LaY2ScO6 [Cm, no. 8] by BEEF-vdW → electron effective mass 1.98 m_0
FrRbMnF5 [Pmmm, no. 47], cobalt replacing manganese, 1 of 4 replaced by GGA-PBEsol → net spin magnetisation per cell 0.000 Bohr magnetons, highest spin moment of any atom 3.268 Bohr magnetons
YPt9Ga2 [P4/mmm], neutral Pt vacancy (site 2 of 4), 24-atom cell by HSE → D(E) averaged from about 0.4 eV below to about 0.4 eV above E_F 0.444 states/eV per atom
Hf4AuZnC2 [P-6m2, no. 187] by r²SCAN → average volume per atom 16 Å^3/atom
TaRhNiCu [I-4m2, no. 119], ruthenium replacing rhodium, Ru doping level: 12.5% by HSE → D(E) averaged from about 0.4 eV below to about 0.4 eV above E_F 0.357 states/eV per atom
TaPt5 [Cmmm, no. 65] by OFR2 → calculated electronic band gap 0.0 eV
CsRbSrSe2O8 [R3m, no. 160] by mBEEF (remark: doubtful: it includes the strain energy of another functional's geometry) → formation energy referenced to the R-3m phases of Rb2SrSe2O8 and Cs2SrSe2O8 3.518 meV per atom
Sr2Pt2InSn3 [Cm], (010) surface, 4.4 Å film by HSE (remark: doubtful) → D(E) averaged from about 0.2 eV below to about 0.2 eV above E_F 0.391 states/eV per atom
SrZn [Pnma], neutral Zn vacancy, 32-atom cell, Sr-rich by r2SCAN+rVV10 → energy of formation 0.4 eV
In2GaP3 [Cm, no. 8], neutral vacancy on the phosphorus sublattice (site 1 of 6), 36-atom simulation cell by GGA-PBEsol → calculated largest E_g near the Fermi energy 0.217 eV, calculated energy gap between occupied and unoccupied states 0.000 eV
Ta5Nb3C2N2 [P3m1, no. 156], neutral vacancy on the niobium sublattice (site 2 of 3), 48-atom simulation cell, with respect to the elemental phases by DFT-LDA (remark: doubtful: it includes the strain energy of another functional's geometry) → energy of formation 3.7 eV
Pt3Ag5 [R-3m, no. 166], neutral vacancy on the silver sublattice (site 3 of 3), 32-atom simulation cell by HISS → D(E) averaged from about 0.4 eV below to about 0.4 eV above E_F 0.281 states/eV per atom
SrAg4 [I4/mmm, no. 139], (100)-oriented surface, slab thickness = 6.4 Å by HISS+SOC → E_vac − E_F 3.5 eV
V5O12 [P1, no. 1], neutral lithium interstitial, 34-atom simulation cell by GGA-PBEsol (remark: doubtful: the moment doesn't fit the electron count, so bands are partly filled on this k-mesh) → net spin magnetisation per cell 2.778 Bohr magnetons, highest spin moment of any atom 0.443 Bohr magnetons
ScAgZrS4 [Imma, no. 74] by HSE → average volume per atom 22 Å^3/atom
Cu4MnSi2S7 [P1], neutral S vacancy (site 4 of 4), 28-atom cell, from the pure elements by PET-OMat-S (machine-learned potential) → energy of formation 2.5 eV
rock-salt lead(II) telluride [Fm-3m, no. 225], tantalum replacing lead, 1 of 16 replaced by AM05 (remark: doubtful: the moment doesn't fit the electron count, so bands are partly filled on this k-mesh) → net spin magnetisation per cell 2 Bohr magnetons, highest spin moment of any atom 1.554 Bohr magnetons
In3AsS3 [Cm, no. 8], (010)-oriented surface, slab thickness = 4.0 Å by DFT-LDA (remark: doubtful: it includes the strain energy of another functional's geometry) → γ_surf 0.4 J/m²
HfMoGe [Pnma, no. 62] by r²SCAN → average volume per atom 17 Å^3/atom
lithium aluminum diselenide [Pna2_1, no. 33], (010)-oriented surface, slab thickness = 12.4 Å by HSE → average nearest-neighbor distance ⟨d_NN⟩ 2.386 angstrom, film thickness t from the outermost nuclear positions 10.96 angstrom, shortest interatomic contact 2.239 angstrom
YMn4Si2 [Cmmm, no. 65], (100)-oriented surface, slab thickness = 9.6 Å by r²SCAN → D(E) averaged from about 0.2 eV below to about 0.2 eV above E_F 0.865 states/eV per atom
Ga3Al3P4As2 [Pm, no. 6], tin replacing arsenic (next to 1 Al and 3 Ga), 1 of 4 replaced by TASK (remark: doubtful) → net spin magnetisation per cell 0.106 Bohr magnetons, highest spin moment of any atom 0.032 Bohr magnetons
Sc6Ru3Ir2 [Immm, no. 71] by r2SCAN+SOC → average volume per atom 18 Å^3/atom
Sc3GaO [Cmcm, no. 63] by GGA-PBEsol → K_0 108 GPa